Calculated properties

HfZrS2Se2 (P1) by r²SCAN (remark: doubtful: it includes the strain energy of another functional's geometry) => energy per atom referenced to the Cm atomic arrangement 0.055 meV atom⁻¹
Ta₃WB₄ (No. 6) by RPA@r²SCAN => energy per atom referenced to the Cm atomic arrangement -4.349 meV atom⁻¹
MoW₃Rh₈ (No. 8), Imm2 configuration by HSE (remark: doubtful: it includes the strain energy of another functional's geometry) => energy per atom referenced to the Cm atomic arrangement 0.516 meV atom⁻¹
W2AlInS8 (C2/m), C2/m order with 0% unlike pairs by r²SCAN => energy per atom referenced to the Cm atomic arrangement 9.868 meV atom⁻¹
BiSbS₄ (No. 1), ordering with P1 symmetry, 60% of pairs unlike by HSE06+D3 (remark: doubtful: the cells may differ in a second way, such as a distortion that only some of them made, so their differences needn't come from the stated change) => energy per atom referenced to the Cm atomic arrangement 0.399 meV atom⁻¹
CoRuCu10 (Pm) by HSEsol (remark: doubtful: it includes the strain energy of another functional's geometry) => energy per atom referenced to the Cm atomic arrangement -4.085 meV atom⁻¹
BeZnSe₂ (No. 9) by r²SCAN => energy per atom referenced to the Cm atomic arrangement 0.048 meV atom⁻¹
FeCo₂Ni₂Pt (No. 38), ordering with Amm2 symmetry, 57% of pairs unlike by EAM (force field) => energy per atom referenced to the Cm atomic arrangement -0.154 meV atom⁻¹
Ga₄SeS₃ (No. 12), ordering with C2/m symmetry, 44% of pairs unlike by BLYP (remark: doubtful: it includes the strain energy of another functional's geometry) => energy per atom referenced to the Cm atomic arrangement -0.685 meV atom⁻¹
AlIn₃Se₄ (No. 1), ordering with P1 symmetry, 50% of pairs unlike by r²SCAN0 (remark: doubtful: it includes the strain energy of another functional's geometry) => energy per atom referenced to the Cm atomic arrangement -9.994 meV atom⁻¹
Pd₂Au₅AgHg (No. 2), ordering with P-1 symmetry, 100% of pairs unlike by r²SCAN-L (remark: doubtful: it includes the strain energy of another functional's geometry) => energy per atom referenced to the Cm atomic arrangement -0.004 meV atom⁻¹
CuCdGaS₃ (No. 9), ordering with P1 symmetry, 71% of pairs unlike by AM05 (remark: doubtful: it includes the strain energy of another functional's geometry) => energy per atom referenced to the Cm atomic arrangement 1.395 meV atom⁻¹